1. Ti2PdIn (P4/mmm), Ag substituting for Pd, 1 in 8: r²SCAN+rVV10 D(E) averaged from about 0.4 eV below to about 0.4 eV above EF 1.098 states/eV per atom
2. Co3Pt2NiSi3 (P3m1, no. 156), Ga(Si) (next to 7 Co and 1 Pt), 1 in 12: DFT (r2SCAN) D(E) averaged from about 0.4 eV below to about 0.4 eV above EF 0.648 states/eV per atom
3. ScNiSi3 (Cmmm, no. 65): GAM D(E) averaged from about 0.4 eV below to about 0.4 eV above EF 0.250 states/eV per atom
4. WMn2Ga (Fm-3m, no. 225): DFT-PBEsol D(E) averaged from about 0.4 eV below to about 0.4 eV above EF 0.828 states/eV per atom, degree of spin polarisation around EF -44.59 %, maximum local spin moment 0.545 μB
5. fcc palladium: DFT (r2SCAN) D(E) averaged from about 0.4 eV below to about 0.4 eV above EF 1.758 states/eV per atom
6. CaTi2O4 (Cmcm): BEEF-vdW D(E) averaged from about 0.4 eV below to about 0.4 eV above EF 0.458 states/eV per atom
7. MgAg4Al2 (R-3m, no. 166), Sn(Mg), 1 in 4: DFT (r2SCAN) D(E) averaged from about 0.4 eV below to about 0.4 eV above EF 0.305 states/eV per atom
8. Y4AuCu2Zn (R-3m, no. 166), Cd(Au), 1 in 4: optB88-vdW D(E) averaged from about 0.4 eV below to about 0.4 eV above EF 0.793 states/eV per atom
9. Mo2CoNi (I4/mmm, no. 139), neutral V(Co), 32-atom cell: r²SCAN+rVV10 D(E) averaged from about 0.4 eV below to about 0.4 eV above EF 0.734 states/eV per atom, degree of spin polarisation around EF 17.06 %, total magnetization of the cell 6.514 μB, maximum local spin moment 1.345 μB
10. PtPd3Ni4Si8 (Pm, no. 6): hybrid DFT (HSE06) D(E) averaged from about 0.4 eV below to about 0.4 eV above EF 0.210 states/eV per atom
11. LaNi2Al5 (Immm, no. 71), Zn(Ni), 1 in 8: DFT-PBEsol D(E) averaged from about 0.4 eV below to about 0.4 eV above EF 0.345 states/eV per atom
12. YRh3B2 (P6/mmm, no. 191), Ga(B), 1 in 12: DFT (r2SCAN) D(E) averaged from about 0.4 eV below to about 0.4 eV above EF 0.355 states/eV per atom